Compound, Case, Method, Result
SiO₂(101) surface (α-cristobalite) bearing 4.9 OH/nm² as single silanols, "reaction O-Si(SiCl3)Cl2* + H2O + H2O → O-Si(SiCl3)Cl(OH)* + HCl + H2O (co-reactant's ligand exchange; following O-H* + Si2Cl6 → O-Si(SiCl3)Cl2* + HCl; the grafted Si is bonded to one O of the surface; SiCl3 = trichlorosilyl), 1.63 nm² surface cell", r2SCAN+rVV10, new Si-O bond length in the product 1.62 Å
"Si(100)-(2×1), with one H on each dimer atom", "etch step (*Si)2(*SiH)SiF + H2O(g) → (*Si)2SiF(OH) + *SiH2 (H2O breaking the Si-Si dimer bond), 1.18 nm² cell", r2SCAN+rVV10, d(Si–O) of the new bond in the product 1.64 Å; d(Si–H) of the new bond in the product 1.48 Å